Computed values

At the PET-MAD-S 1.6 (machine-learned potential) level, VZnGa₂ intermetallic (space group I4̄m2) (+2.4% uniaxial strain parallel to [001]) shows a mean atomic volume of 14.4 Å³/atom.
At the r²SCAN level, Cr4IrCoSi2 (space group P-4m2) (remark: doubtful) shows a transverse wave speed cT in a polycrystalline solid of 3.268 km s⁻¹ and an elastic-constant Debye temperature TD of 468.9 K.
At the LDA level, C18H18Br2N2O2 (space group P-1) (remark: doubtful) shows an electron band mass of 2.56 m₀.
According to WC, RuFe2AlC (space group P4/mmm) (spins parallel) has a density of states within about 0.4 eV of the Fermi energy of 0.925 states/eV per atom, a spin polarisation near the Fermi level of -35.59 % and a largest local spin magnetic moment μ_spin of 0.850 μ_B.
At the r²SCAN level, scheelite-type WSrO₄ (under +1.5% shear between [001] and [100]) shows an electron band mass of 3.01 m₀.
At the r²SCAN level, the zirconium aluminum carbide Zr₃AlC (space group Pm3̄m) ((001) plane strained biaxially by -1%) shows a density of states within about 0.2 eV of the Fermi energy of 0.420 states/eV per atom, an E_strain of 3.827 meV atom⁻¹ and an average in-plane stress (tensile positive) of -3.383 GPa.
At the HSE06 level, Mn₅Pd intermetallic (space group P6̄2m) shows a density of states within about 0.2 eV of the Fermi energy of 0.888 states/eV per atom, an elastic stiffness constant C11 of 247.6 GPa, an elastic stiffness constant C12 of 382.0 GPa, an elastic stiffness constant C13 of 222.9 GPa, an elastic stiffness constant C33 of 526.7 GPa and an elastic stiffness constant C44 of 96.01 GPa.
According to SevenNet-l3i5 (machine-learned potential), Nb₂V₂PdIn intermetallic (space group Cmm2) (uniaxial [010] strain of -2.4%, laterally clamped) (remark: doubtful: it relaxed to a cell whose proportions differ from the given one's by over 8%) has an E_strain of 6.962 meV atom⁻¹ and a uniaxial normal stress (compression negative) of -5.729 GPa.
At the PET-OMat-S (machine-learned potential) level, the calcium gold aluminum germanide CaAuAl₄Ge₂ (space group R3̄m) shows a GH of 29.86 GPa, a Young's modulus (Voigt–Reuss–Hill average) of 78.35 GPa, an elastic stiffness constant C11 of 115.0 GPa, an elastic stiffness constant C12 of 54.79 GPa, an elastic stiffness constant C13 of 45.96 GPa and an elastic stiffness constant C33 of 104.2 GPa.
According to rev-vdW-DF2, Ag₂PF₈ (space group C2/m) has a crystallographic density Dx of 4.349 g/cc, an average nearest-neighbor distance of 1.838 Å, a unit-cell parameter a of 9.424 Å, a unit cell dimension b of 7.375 Å, a lattice parameter c of 4.380 Å and a lattice angle β of the conventional cell of 90.44 deg.
According to rVV10, C4H4TlI3N2 (space group P-1) (at 4 GPa) has a mean atomic volume of 16.3 Å³/atom.
According to PET-MAD-S 1.6+D3(BJ) (machine-learned potential), Cd3Hg2Zn3S8 (space group P3m1) (remark: without LO-TO splitting) has a highest Γ-point phonon frequency of 340 cm-1.
At the PBEsol level, Ba₃Zn₂Sn₄ intermetallic (space group C2/m) (ε_biax = +2% in the (001) plane, all other strains zero) shows a density of states within about 0.2 eV of the Fermi energy of 0.294 states/eV per atom, an E_strain of 7.648 meV atom⁻¹ and an average in-plane stress (tensile positive) of 1.863 GPa.
According to r²SCAN, Hf2NbSb (space group P4/mmm) has a mean atomic volume of 20.6 Å³/atom.
At the r²SCAN+rVV10 level, the manganese molybdenum oxide Mn₃MoO₆ (space group R3̄) (remark: doubtful: the gap is so narrow that the bands may be inverted) shows a harmonic average of the effective mass of holes over crystal directions of 1.462 m₀.
At the PBEsol level, the vanadium aluminum oxide V₂AlO₆ (space group C2/m) shows a calculated Eg of 0.00 eV.
At the HSE06 level, the tantalum vanadium germanide TaVGe (space group Imma) shows a density of states within about 0.2 eV of the Fermi energy of 0.381 states/eV per atom, a GH of 104.0 GPa, a Young's modulus (Voigt–Reuss–Hill average) of 267.9 GPa, a Poisson's ratio (Voigt–Reuss–Hill average) of 0.288, a polycrystalline longitudinal sound velocity of 5.559 km s⁻¹ and a transverse wave speed cT in a polycrystalline solid of 3.034 km s⁻¹.
According to rev-vdW-DF2, P2Te3 (space group C2/m) (remark: doubtful: it relaxed to a cell whose proportions differ from the given one's by over 8%) has a lowest zone-centre optic mode frequency (negative when imaginary) of 66.16 cm-1.
At the PET-OMat-S (machine-learned potential) level, W₂Ru₅ intermetallic (space group R3̄m) ((0001) plane strained biaxially by +1.2%) shows an E_strain of 6.990 meV atom⁻¹ and an average in-plane stress (tensile positive) of 6.224 GPa.
According to PBEsol, Hg2Cd5S7 (space group I-4m2) has an E_f of -0.52 eV per atom.
According to r²SCAN, LaZn₄Ga₂ intermetallic (space group Cmmm) (at 20 GPa) has a density of states within about 0.2 eV of the Fermi energy of 0.245 states/eV per atom.
According to PBEsol, Zr₅Cu₂In intermetallic (space group I4/mmm) has a density of states within about 0.2 eV of the Fermi energy of 0.823 states/eV per atom.
According to LAK, Cs2SiAsP (space group Ima2) has an electron band mass of 0.54 m₀.
According to HSE06, MnIr2Al4 (space group R-3m) has a transverse wave speed cT in a polycrystalline solid of 3.077 km s⁻¹ and an elastic-constant Debye temperature TD of 414.2 K.